Computed values

According to DFT-r2SCAN, a 2D sheet of Ge3Bi3Sb2AsSe12 (remark: doubtful: the cell and its end members may not have kept one structure) has an alloy formation energy referenced to the corresponding GeBiSbSe4 and GeBiAsSe4 sheets of -4.810 meV/atom. At the DFT-PBEsol level, a 2D sheet of Ge3Bi3SbAs2Se12 (remark: doubtful: it includes the strain energy of another functional's geometry) shows an alloy formation energy referenced to the corresponding GeBiSbSe4 and GeBiAsSe4 sheets of 2.606 meV/atom.